Calculated properties

Formula & Symmetry & System & expt. & Method & Result \\
\hline
TiNb3C2N2 & R3m & neutral H interstitial, 32-atom cell & - & DFT-PBEsol & electronic DOS in a window of about ±0.4 eV centered on the Fermi energy 0.328 states/eV per atom \\
HfZr5Au2N2 & I4/mmm & - & - & DFT-r2SCAN & Debye temperature derived from elastic moduli 369.5 K \\
FrInO2 & I-42d & (110) surface, 6.7 Å film & - & r2SCAN+rVV10 & surface formation energy 0.90 J/m^2 \\
RuPSe & P21/c & - & - & r2SCAN+D3(BJ)-ATM & calculated electronic band gap 0.34 eV \\
Cs2Pt3Te4 & Fmmm & neutral vacancy on the Cs sublattice, supercell size: 36 atoms, reference: pure elements & - & MACE-MPA-0 (machine-learned potential) & E_f 1.63 eV \\
orthorhombic V2O5 & Pmmn & (100) surface, 7.1 Å thick film & V2O5 (Pmmn): electron affinity = 6.46 eV & r2SCAN+D3(BJ)-ATM & conduction band minimum below the vacuum level 5.70 eV \\
GaAl3Sb4 & Pm & neutral vacancy on the Al sublattice (site 1 of 3), supercell size: 32 atoms, reference: pure elements & - & r2SCAN+rVV10 & E_f 2.90 eV \\
LaRhPdP2 & P4/nmm & (100) surface, 6.3 Å thick film & - & PET-OMAD-S (machine-learned potential) & surface formation energy 1.10 J/m^2 \\